Compound & Space group & System & Method & Result \\
\hline
trigonal potassium nickel silicide KNi3Si6 & P-3m1, No. 164 & - & r2SCAN+rVV10 & shear elastic modulus 52 GPa; modulus of elasticity 130 GPa \\
Ba3In4O9 & R32 & - & DFT (r2SCAN) & mean atomic volume 15 Å^3/atom \\
rhombohedral In10MgSe10S6 & R3m, No. 160 & - & DFT (r2SCAN) & energy relative to the most stable decomposition products 32 meV atom⁻¹ \\
tetragonal intermetallic CsLi3Ba3Pt3 & P4/nmm, No. 129 & - & r2SCAN+rVV10 & calculated density 6.25 g cm⁻³; energy relative to the most stable decomposition products 22 meV atom⁻¹; atomisation energy per atom 3.58 eV atom⁻¹; N(EF) 0.55 per eV per atom \\
hexagonal strontium lanthanum germanide Sr2La3Ge3(10-12) surface & P63/mcm, No. 193 & - & DFT (r2SCAN) & electron work function 3.0 eV \\
BaB38N38 & P-1 & (-111) surface & r2SCAN+rVV10 & E_vac − E_VBM 4.1 eV \\
triclinic RuAu8Sb7F48 & P-1, No. 2 & - & r2SCAN+rVV10 & compression modulus 24 GPa \\
Ta3Ru & Immm & - & DFT (r2SCAN) & mean atomic volume 17 Å^3/atom \\